Computed values

monoclinic Sr2TaN3(001) (C2/c), 6.2 Å slab by HSE06 -> mean distance to the nearest neighbour 2.099 Å, distance between the film's outermost nuclei 4.928 Å, shortest distance between two atoms 1.862 Å
tetragonal Mg2Sc2Ir4B(101) (I4/mmm), 18.7 Å slab by GAM -> density of states within about 0.2 eV of the Fermi level 0.272 states/eV per atom
trigonal Au3In4Sb2 (P3m1), neutral Sb vacancy (V_Sb) (10-fold site), relative to the pure elements, supercell of 36 atoms by r²SCAN (remark: doubtful) -> formation energy 0.1 eV
rhombohedral InSbGeTe4 (R3m), neutral antisite Sb on the Te sublattice (Sb_Te) (next to 3 Ge and 3 Sb), relative to the pure elements, supercell of 28 atoms by PET-OMat-S (machine-learned potential) (remark: doubtful: it includes the strain energy of another functional's geometry) -> formation energy 0.8 eV